At the PBEsol ΔSCF on r²SCAN+rVV10 geometries level, a surface Pt atom (bonded to 9 Pt, and to Hf of the adsorbate; 0.1 Å above the adsorbate-free surface's top heavy atom; one of 2 alike) beside the adsorbed product of the step Hf(NMe2)4 → Hf(NMe2)3* + NMe2* on bare Pt(111) (coverage 0.94 per nm²) (remark: its lab check passed, but had no case like this; the program warned about the relaxation's electronic state; the product may have lower forms) shows a core-level Pt 4f7/2 binding energy (from the Fermi level, calibrated to one measured line) of 70.95 eV and a core-level Pt 4f7/2 binding-energy shift (relative to the substrate's own line) of -0.12 eV.